Computed values

| crystal | functional | remark | energy difference ΔE with respect to the zincblende phase [meV per atom] |
|---|---|---|---|
| SC16 GaAs | LDA | doubtful: it includes the strain energy of another functional's geometry | 130.9 |